DFT results

Within r²SCAN, PbIn2O5 (Cmcm) is found to have a minimum In–O interatomic distance of 2.09 angstrom and a minimum Pb–O interatomic distance of 2.09 angstrom. Within r²SCAN+rVV10, triclinic C24H28Cl4N4O4Pt (P-1) is found to have a minimum N–H interatomic distance of 1.02 angstrom, a minimum H–C interatomic distance of 1.08 angstrom, a minimum C–O interatomic distance of 1.22 angstrom, a minimum N–C interatomic distance of 1.28 angstrom, a C–C nearest-neighbor distance of 1.38 angstrom and a minimum N–Pt interatomic distance of 2.02 angstrom. Ac2SI2 (R-3m) was studied in r²SCAN+rVV10, where its minimum Ac–S interatomic distance equals 3.01 angstrom and its minimum Ac–I interatomic distance equals 3.37 angstrom. SrAg3Mn4O12 (Im-3) was studied in r²SCAN+U, where its minimum Mn–O interatomic distance equals 1.98 angstrom, its minimum Ag–O interatomic distance equals 2.04 angstrom and its minimum Sr–O interatomic distance equals 2.65 angstrom. Within r²SCAN, monoclinic Ba8PdAgAu2 (P2/m) is found to have a minimum Ba–Pd interatomic distance of 3.19 angstrom, a minimum Ba–Au interatomic distance of 3.27 angstrom and a minimum Ba–Ag interatomic distance of 3.35 angstrom. Ba8SrB6N12 (Pm-3m) was studied in r²SCAN, where its minimum B–N interatomic distance equals 1.34 angstrom, its minimum Sr–N interatomic distance equals 2.64 angstrom and its minimum Ba–N interatomic distance equals 2.79 angstrom. Within r²SCAN, monoclinic W2RhPt6 (C2/m) is found to have a minimum W–Pt interatomic distance of 2.71 angstrom, a Pt–Pt nearest-neighbor distance of 2.72 angstrom and a minimum Rh–Pt interatomic distance of 2.72 angstrom. Within r²SCAN, NaAc4AuO8 (Cmmm) is found to have a minimum Au–O interatomic distance of 2.01 angstrom, a minimum Na–O interatomic distance of 2.23 angstrom and a minimum Ac–O interatomic distance of 2.49 angstrom. Within r²SCAN, PuAgCd (P-6m2) is found to have a minimum Ag–Cd interatomic distance of 2.94 angstrom and a Pu–Pu nearest-neighbor distance of 3.00 angstrom. Within r²SCAN, tetragonal Sc2Cu4ZnGa3 (P-4m2) is found to have a minimum Cu–Ga interatomic distance of 2.32 angstrom, a minimum Cu–Zn interatomic distance of 2.44 angstrom and a minimum Sc–Cu interatomic distance of 2.93 angstrom. orthorhombic NbF5 (Pmc2_1) was studied in r²SCAN+rVV10, where its minimum Nb–F interatomic distance equals 1.83 angstrom. Within r²SCAN, tetragonal Ta8Pd (I4/mmm) is found to have a Ta–Ta nearest-neighbor distance of 2.83 angstrom and a minimum Ta–Pd interatomic distance of 2.85 angstrom. Within r²SCAN, monoclinic NdAl3(BO3)4 (C2/c) is found to have a minimum B–O interatomic distance of 1.36 angstrom, a minimum Al–O interatomic distance of 1.84 angstrom and a minimum Nd–O interatomic distance of 2.37 angstrom. Within r²SCAN, monoclinic CaIrInGa (C2/m) is found to have a minimum Ir–Ga interatomic distance of 2.52 angstrom, a minimum Ir–In interatomic distance of 2.79 angstrom and a minimum Ca–Ir interatomic distance of 2.95 angstrom. Within r²SCAN+rVV10, La6AsP2S3 (C2/m) is found to have a minimum La–P interatomic distance of 2.96 angstrom, a minimum La–S interatomic distance of 2.98 angstrom and a minimum La–As interatomic distance of 3.00 angstrom. orthorhombic MgPd5Au6 (Immm) was studied in r²SCAN, where its minimum Pd–Au interatomic distance equals 2.80 angstrom and its minimum Mg–Pd interatomic distance equals 2.83 angstrom. Within r²SCAN, tetragonal Ni2CuZn (I4/mmm) is found to have a minimum Ni–Cu interatomic distance of 2.48 angstrom and a minimum Ni–Zn interatomic distance of 2.48 angstrom. K2SrMgSb2 (Pmc21) was studied in r²SCAN+rVV10, where its minimum Mg–Sb interatomic distance equals 2.92 angstrom, its minimum Sr–Sb interatomic distance equals 3.33 angstrom and its minimum K–Sb interatomic distance equals 3.37 angstrom. Within r²SCAN, tetragonal TaNiIrZn (I-4m2) is found to have a minimum Ni–Zn interatomic distance of 2.67 angstrom, a minimum Ta–Ir interatomic distance of 2.67 angstrom and a minimum Ta–Ni interatomic distance of 2.67 angstrom. Within r²SCAN+rVV10, hexagonal MnMoS4 (P-6m2) is found to have a minimum Mn–S interatomic distance of 2.32 angstrom and a minimum Mo–S interatomic distance of 2.41 angstrom. Within r²SCAN, trigonal AgAuNb2S4 (P-3m1) is found to have a minimum Au–S interatomic distance of 2.32 angstrom, a minimum Ag–S interatomic distance of 2.39 angstrom and a minimum Nb–S interatomic distance of 2.47 angstrom. Within r²SCAN, BaVF7 (P21/m) is found to have a minimum V–F interatomic distance of 1.78 angstrom and a minimum Ba–F interatomic distance of 2.68 angstrom. CoScO3 (Pnma) was studied in r²SCAN+U, where its minimum Co–O interatomic distance equals 1.91 angstrom and its minimum Sc–O interatomic distance equals 2.07 angstrom. Within r²SCAN, tetragonal EuPt2Si2 (I4/mmm) is found to have a Si–Si nearest-neighbor distance of 2.45 angstrom, a minimum Pt–Si interatomic distance of 2.46 angstrom and a minimum Eu–Si interatomic distance of 3.23 angstrom. Within r²SCAN+rVV10, tetragonal La2CuSb4 (P-4m2) is found to have a minimum Cu–Sb interatomic distance of 2.56 angstrom, a Sb–Sb nearest-neighbor distance of 3.12 angstrom and a minimum La–Cu interatomic distance of 3.22 angstrom. Cs3K3CdCl8 (R-3m) was studied in r²SCAN+rVV10, where its minimum Cd–Cl interatomic distance equals 2.68 angstrom, its minimum K–Cl interatomic distance equals 3.09 angstrom and its minimum Cs–Cl interatomic distance equals 3.39 angstrom. Within r²SCAN+rVV10, Tb5Sb3 (P63/mcm) is found to have a minimum Tb–Sb interatomic distance of 3.05 angstrom and a Tb–Tb nearest-neighbor distance of 3.14 angstrom. orthorhombic V12GaSn3 (Pmmm) was studied in r²SCAN, where its V–V nearest-neighbor distance equals 2.39 angstrom, its minimum V–Ga interatomic distance equals 2.70 angstrom and its minimum V–Sn interatomic distance equals 2.77 angstrom. monoclinic NaBi2NbO6 (P2_1/c) was studied in r²SCAN, where its minimum Nb–O interatomic distance equals 2.00 angstrom, its minimum Bi–O interatomic distance equals 2.17 angstrom and its minimum Na–O interatomic distance equals 2.40 angstrom. Y8GeAs3Te4 (R-3m) was studied in r²SCAN+rVV10, where its minimum Y–Ge interatomic distance equals 2.86 angstrom, its minimum Y–As interatomic distance equals 2.87 angstrom and its minimum Y–Te interatomic distance equals 3.11 angstrom. tetragonal Sc2Co6B (I4/mmm) was studied in r²SCAN, where its minimum Co–B interatomic distance equals 1.96 angstrom and its minimum Sc–Co interatomic distance equals 2.60 angstrom. Within r²SCAN, Mg7In2 (P-31m) is found to have a minimum Mg–In interatomic distance of 3.13 angstrom and a Mg–Mg nearest-neighbor distance of 3.13 angstrom.